interstitial H near the interface of Al2O3 on In0.5Ga0.5As(110), 0.1 Å into the In0.5Ga0.5As from interface 2, the lower (110) face of In0.5Ga0.5As against Al2O3, bonded to 1 As at charge +1, bonded to 1 Ga at charge -1 by HISS (remark: one site in one model; its depth differs with its charge; the same calculation in HSE06 missed its lab check) -> (+1/-1) charge transition level above the VBM of In0.5Ga0.5As 0.80 eV